With GFN1-xTB (tight binding), we obtain for Pb4TeSe3 in Pm-3m an average volume per atom of 27 Å³/atom.
With PET-MAD-S 1.6 (machine-learned potential), we obtain for Zr4CN3 in P2/m an average volume per atom of 12 Å³/atom.